ordered Mg0.4Cd0.2Zn0.4Te(100) surface (I-4m2, #119), 8.9 Å film | HSE06 hybrid DFT | computed band gap 2.6 eV
MnBiO4(110) surface (I41/amd, #141), 10.2 Å film | r2SCAN meta-GGA | computed band gap 0.0 eV
Rh2NiPtGe2 (P-4m2, #115) | r2SCAN meta-GGA | computed band gap 0.0 eV
RbBaBr3(100) surface (Pmmn, #59), 7.3 Å film | DFT-LDA | computed band gap 3.6 eV
HfO2(100) surface (C2/m, #12), 10.3 Å film | HSE06 hybrid DFT | computed band gap 5.7 eV; vs measured: bulk HfO2 (amorphous): band gap = 5.7 eV (electron energy loss spectroscopy)
AuCu3In (Imma), (001) surface, 12.7 Å film | r²SCAN+SOC | computed band gap 0.0 eV
MgHfSn2(10-10) surface (R-3m, #166), 5.7 Å film | HSE06 hybrid DFT | computed band gap 0.0 eV
Ti2TaAl9 (C2/m) | DFT (PBEsol) | computed band gap 0.0 eV
Sr3As2(0001) surface (P-3m1, #164), 20.2 Å film | HSE06 hybrid DFT | computed band gap 1.5 eV
Zn2SiO4(101) surface (I-42m, #121), 8.1 Å film | SCAN | computed band gap 3.3 eV; vs measured: bulk Zn2SiO4 (willemite, R-3): band gap = 5.4 eV
Ti3ZrO (Pm-3m, #221) | HSE12s | computed band gap 0.0 eV
CaPd2In7 (I4/mmm, #139) | HSE06 hybrid DFT | computed band gap 0.0 eV